Simulation summary

Within r2SCAN+rVV10, the reaction MoOF4 → MoOF3* + F* at a full inhibitor layer of acetic acid (bound by AcOH → C2H3O2* + ½ H2; 7.4 per nm²) on pristine W(110) (1.48 nm² supercell) (remark: an unconfirmed saddle; its electronic state is in doubt; the inhibitors move aside, over an unknown barrier) is found to have a TS bond length of the reacting Mo–F pair of 2.34 Å and a TS bond length of the reacting F–W pair of 3.49 Å.
Within transition-state theory on CCSD(T)//ωB97M-V, the gas-phase reaction WO2(OtBu)2 → WO2(OH)(OtBu) + Me2C=CH2 (remark: not checked against measurements) is found to have a log10 k$_{uni}$ (s⁻¹) in the high-pressure limit at 200 °C of -7.1, a log10 k$_{uni}$ (s⁻¹) in the high-pressure limit at 300 °C of -3.4 and a log10 k$_{uni}$ (s⁻¹) in the high-pressure limit at 400 °C of -0.8.
Within r2SCAN-D4//ωB97X-D3(BJ), the gas-phase dissociative ionization e⁻ + InCl(OMe) → InCl + OCH3⁺ (rearranged) + 2 e⁻ (remark: not checked against measurements) is found to have a thermodynamic threshold energy at 0 K of 8.52 eV.
Within RPBE//r2SCAN+rVV10, the reaction SiHCl3(g) → SiHCl2* + Cl* (dissociative adsorption) at the two atoms of one dimer (bare Si and bare Si) on otherwise H-covered Si(001)-2×1, with one Ge atom in the nearest like top site that isn't bonded to the site (2.36 nm² cell) (remark: not checked against measurements) is found to have a precursor-state adsorption energy before reaction (negative = bound) of 0.14 eV and an E(product) − E(separated reactants) of -1.51 eV.
Within transition-state theory on optB88-vdW//r2SCAN+rVV10, (dimethylamino)trimethylsilane adsorbed on pristine Pt(111) (1.07 nm² supercell) (remark: not checked against measurements; its electronic state is in doubt) is found to have an Arrhenius parameter E$_a$ of molecular desorption at 250 °C of 1.24 eV, a log10 of the rate coefficient for molecular desorption in s⁻¹ at 150 °C of 3.8, a log10 of the rate coefficient for molecular desorption in s⁻¹ at 250 °C of 6.7, a log10 of the rate coefficient for molecular desorption in s⁻¹ at 350 °C of 8.6 and a log10 of the rate coefficient for molecular desorption in s⁻¹ at 450 °C of 9.9.
interstitial oxygen within the layer of free-standing single-layer 2H-WSe$_2$ was studied in hybrid DFT (HSE06) (remark: not checked against measurements), where its binding energy of the free neutral atom to the sheet (positive if bound) equals 2.57 eV.
Within detailed balance with unit sticking on r2SCAN+rVV10//rev-vdW-DF2, NbF$_5$* on Si-terminated NbSi$_2$(10$\bar{1}$2) (remark: the same calculation in rev-vdW-DF2 missed its lab check on binding energies) is found to have a log10 of the rate constant for desorption in s⁻¹ at 200 °C of 7.4, a log10 of the rate constant for desorption in s⁻¹ at 300 °C of 9.1 and a log10 of the rate constant for desorption in s⁻¹ at 400 °C of 10.3.
Within PBE0-D3(BJ)//ωB97X-D3(BJ), the gas-phase reaction MoH2Cp2 + Si(OH)(OSiH3)3 → MoH(OSi(OSiH3)3)Cp2 + H2 (second reactant: a molecular model of a lone silanol; surface modeled: silica) (remark: not checked against measurements) is found to have an enthalpy of activation at 298 K (singlet pathway, from separated reactants) of 149.4 kJ mol⁻¹.
the intermediate in the aqueous cleavage of the Si-C bond of Si(OH)3-CH2SiH3 (a cluster model of SiC or SiCO) by two HF (3 further explicit waters, etchant at 1 mol/L, its parts already together, associative path; at this point: adduct) was studied in ωB97M-V/SMD//B3LYP-D4, where its Si-C Wiberg bond order (bond to the leaving group) equals 0.76, its partial charge on the central Si from IAO population analysis equals 1.81 e, its leaving-carbon IAO charge equals -1.11 e and its Si-F WBO (newly formed bond) equals 0.45.
Within B3LYP-D4/C-PCM with no outer waters, C$_4$H$_7$NO$_4$ in an aqueous medium (singlet, closed by a hydrogen bond from an acidic OH to another of its oxygens, protonated at amine N and carboxyl O; ligand, in any protonation state: L-aspartate) is found to have a N–H bond length for the most positively charged H of 1.030 Å and a zero-point energy (ZPE) of 326.2 kJ mol⁻¹.
Within ωB97M-V//ωB97X-D3(BJ), the gas-phase dissociative electron attachment e⁻ + SiH3(NC4H8) → SiH3⁻ + NC4H8 (ligand: pyrrolidino) (remark: not checked against measurements) is found to have a thermodynamic threshold energy at 0 K of 2.35 eV.
Within PBEsol ΔSCF on r2SCAN+rVV10 geometries, a C atom (in C2H3O2; bonded to 3 H and C) of reacted acetic acid (split into C2H3O2 (on Y) and H (on O)) on clean bixbyite Y$_2$O$_3$(111) surface (adsorbed at an areal density of 0.52/nm²) (remark: not checked against measurements; other products may be lower) is found to have a BE(C 1s) − BE(C 1s, C bonded to 3 H and C in AcOH gas) of -1.09 eV.
Within CCSD(T)//ωB97X-D3(BJ), the gas-phase dissociation NEt → H2CN + CH3 (parent molecule: ethylnitrene) (remark: not checked against measurements) is found to have a bond dissociation energy D_0 of 0.89 eV.
1T-tantalum carbosulfide (relaxed using the r2SCAN functional) was studied in LAK + Boltzmann transport with a constant mean free path (remark: not checked against measurements; without dispersion, so weakly bound layers or chains may lie too far apart), where its Δρ$_⊥$/ρ$_0$ (orbital, averaged over three axes, Bλ = 100 T·nm) equals 1.9 %, its Δρ$_⊥$/ρ$_0$ (orbital, averaged over three axes, Bλ = 1000 T·nm) equals 56 %, its ordinary (orbital) longitudinal magnetoresistance averaged over three axes at a field–mean-free-path product of 100 T nm equals 1.7 % and its ordinary (orbital) longitudinal magnetoresistance averaged over three axes at a field–mean-free-path product of 1000 T nm equals 26 %.
an adlayer of SiF on Rh(111) (1.01 nm² cell) was studied in optB88-vdW//rev-vdW-DF2 (remark: the surface itself rearranges), where its adsorbate formation energy, averaged over all adsorbates at 11.9/nm², with respect to HF(g), SiH$_4$(g) and H$_2$(g) equals -2.53 eV.
the gas-phase dissociation TaCl4(OAc)⁺ → TaCl3(OAc)⁺ + Cl was studied in ωB97M-V//ωB97X-D3(BJ) (remark: not checked against measurements), where its reaction energy for dissociation at 0 K equals 0.60 eV.
Within HSE06 ΔSCF on r2SCAN geometries, an O atom (of a hydroxyl; neighbours Ga at 1.88 Å (which has 4 O), Ga at 2.12 Å (5 O), In at 2.39 Å (6 O); H at 0.999 Å; 1.0 Å from the defect) at interstitial H (charge +1; as a hydroxyl; nearest metals Ga at 2.3 Å, Ga at 2.3 Å, Ga at 2.5 Å, Ga at 2.9 Å and In at 3.2 Å) in a-InGaO (In:Ga = 1:1) (remark: a learned potential made the glass; without the cell's charged background, about 0.2 eV higher per unit of positive charge) is found to have an O 1s core-level shift (CLS) from the mean O binding energy in the pristine film of 1.42 eV.
The H interstitial complexed with an O vacancy in rock-salt magnesium monoxide (charge +1, Oh symmetry, local vibrational mode: the only one, 3-fold degenerate) was studied in RPBE at r2SCAN's lattice (remark: the H fills the vacancy), where its ω$_{harm}$ equals 1011 cm⁻¹.
La1 Pt1 [Cmcm] (r²SCAN meta-GGA geometry, axes labelled b, c, a from longest to shortest) was studied in LAK + Boltzmann transport with a constant mean free path (remark: the same calculation in r2SCAN missed its lab check), where its low-field Hall coefficient R$_0$ for H ∥ a at T = 295 K equals -1.94 ×10⁻¹⁰ m³/C, its ordinary Hall coefficient for B ∥ b and ω$_{cτ}$ ≪ 1 at 295 K (R$_H$ < 0 for electrons) equals -0.540 ×10⁻¹⁰ m³/C, its low-field ordinary Hall coefficient R$_H$ at 295 K for B ∥ c equals -0.665 ×10⁻¹⁰ m³/C and its ordinary Hall coefficient R$_0$ in the weak-field limit at 295 K, averaged over directions (negative for electron-like carriers) equals -1.05 ×10⁻¹⁰ m³/C.
the gas-phase reaction HfCpCl3 + Si(OOH)(OSiH3)3 → Hf(OOSi(OSiH3)3)CpCl2 + HCl (second reactant: a molecular model of a hydroperoxide; surface modeled: silica) was studied in ωB97X-D3(BJ) (remark: the new group bends back onto the metal, which a surface may not allow), where its reaction entropy ΔS$_r$ (298 K, 1 bar) equals -78.2 J/(mol K) and its ZPE contribution to the enthalpy of reaction equals -10.7 kJ mol⁻¹.
adsorbed Nb cluster of size n = 3 on Si(111) whose top Si atoms each carry one H (most stable isomer identified, with any surface reaction) was studied in DFT (PBEsol) (remark: the same calculation in r2SCAN+rVV10 missed its lab check; it reacts with the surface, and a lower structure may well be missing), where its average adatom–adatom binding energy per atom of the cluster, isolated-adatom reference (positive = attractive) equals 1.52 eV and its energy per metal atom referenced to the bulk phase of the metal equals 1.46 eV.
Within DFT-LDA, a 3-layer MoSe$_2$ slab with the stacking sequence AbA BcB CaC (stacking written from the bottom layer up, anion sites capitalized) (remark: not checked against measurements) is found to have an in-plane lattice parameter a constrained to the monolayer value of 3.244 Å, a ΔV (top vacuum − bottom vacuum) of -138.9 mV and an out-of-plane 2D polarization (positive upward) of -1.230 pC/m.
A Ga vacancy in wurtzite gallium mononitride (charge 0, spin 3/2, about C3v symmetry, nucleus: N with 3 Ga at 1.92 Å, with the most spin, mean of 4 alike) was studied in r2SCAN on HSE06 geometries, where its e²Qq/h (¹⁴N) equals 2.74 MHz and its site spin magnetisation (Voronoi-cell integration) equals 0.654 electrons.
An O atom (bonded to 4 In; 3.07 Å from the defect) at interstitial H (charge -1; as H on metal; nearest metals In at 1.9 Å, In at 2.0 Å, In at 2.9 Å, In at 3.1 Å and In at 3.1 Å) in amorphous In2O3 was studied in DFT (r2SCAN) (remark: not checked against measurements; a learned potential made the glass; usually not the lowest form at this charge; without the cell's charged background, about 0.2 eV higher per unit of positive charge; with the core hole its sign may differ), where its initial-state O 1s core-level shift (CLS) from the mean O binding energy in the defect-free film equals -0.02 eV and its initial-state contribution to the O 1s binding energy shift, referenced to the same atom with no defect present equals -0.09 eV.